DFT results

Formula  Space group  System  Method  Remark  Result  experiment
La2 O7 Sc1 Ta1  Cmmm  constrained to the La<sub>2</sub>LuTaO<sub>7</sub> lattice  DFT-PBE  doubtful  m<sub>h</sub>* (harmonic average over directions) 1.497 mₑ  -
In2 O8 P1 V1  Amm2  +1.2% (001) biaxial strain  rev-vdW-DF2  doubtful  m<sub>h</sub>* (harmonic average over directions) 1.654 mₑ  -
TiO2  P6222  +1% biaxial strain in the (10-10) plane  DFT-PBE  doubtful  m<sub>h</sub>* (harmonic average over directions) 1.721 mₑ  unstrained TiO2 (anatase, I41/amd): hole mass 0.8 m_e (298 K)
Ga2 In2 S3 Se1  P3m1  -  PBE+D3(BJ)  -  m<sub>h</sub>* (harmonic average over directions) 0.404 mₑ  -
Al1 Bi2 Fe1 O6  Pmm2  -  rev-vdW-DF2  not the ground state; doubtful  m<sub>h</sub>* (harmonic average over directions) 7.999 mₑ  -
monoclinic hafnia  -  -  DFT-PBEsol  -  m<sub>h</sub>* (harmonic average over directions) 2.381 mₑ  -
Ge2 O6 Ti1 Zr1  I4mm  -  RPBE  -  m<sub>h</sub>* (harmonic average over directions) 0.668 mₑ  -
PbHfO2S  P4/mmm  -  DFT-PBE  doubtful  m<sub>h</sub>* (harmonic average over directions) 1.892 mₑ  -
Al1 N2 Sc1  Cm  uniaxial strain ε = -1.5% along [001]  DFT-PBE  -  m<sub>h</sub>* (harmonic average over directions) 1.117 mₑ; E<sub>strained</sub> − E<sub>unstrained</sub> 0.537 meV/atom; σ (uniaxial, tension positive) -0.793 GPa  -
Ge1 O8 Si1 Sn2  Cmm2  -  DFT-PBE  -  m<sub>h</sub>* (harmonic average over directions) 1.569 mₑ  -
Ge1 O6 Si2  C2  (100)-plane biaxial strain: +1.6%, cell clamped out of plane  DFT-PBE  doubtful  m<sub>h</sub>* (harmonic average over directions) 3.502 mₑ  -
NaBr  Fm-3m  on the lattice of AgBr  DFT (LDA)  -  m<sub>h</sub>* (harmonic average over directions) 0.855 mₑ  -
BaSrMg4Sb4  P-3m1  -  GLLB-SC  -  m<sub>h</sub>* (harmonic average over directions) 0.284 mₑ  -
Cu2 Hf1 Se4 Zn1  I-4  uniaxial strain ε = -2% along [001]  DFT-PBEsol  doubtful  m<sub>h</sub>* (harmonic average over directions) 0.634 mₑ  -
Al3 N7 Sc2 Y2  R-3m  -  DFT-PBEsol  doubtful: the gap is so narrow that the bands may be inverted  m<sub>h</sub>* (harmonic average over directions) 0.404 mₑ  -
Al1 Au1 Cl4  C2/m  -  PBEsol+D3  -  m<sub>h</sub>* (harmonic average over directions) 2.401 mₑ  -